Calculated properties

[r2SCAN+U] CoFe2In3GaO10 in R3m: enthalpy of formation = -1.82 eV atom⁻¹